Simulation summary

Compound, Case, Functional, Remark, ¹⁷O NMR quadrupolar coupling parameter C_Q [MHz], Electric-field-gradient (EFG) asymmetry η
low-density a-InGaZnO4 (ρ = 5.53 g/cm³), "O atom (bonded to 1 Ga and 3 Zn; 3.65 Å from the defect) at an O vacancy (charge 0; the missing O was bonded to 2 Ga and 2 Zn; nearest metals Ga at 1.2 Å, Zn at 1.8 Å, Zn at 1.9 Å, Ga at 2.6 Å and Ga at 2.9 Å)", DFT (r2SCAN), such values missed their lab check; a learned potential made the glass, -1.29, 0.24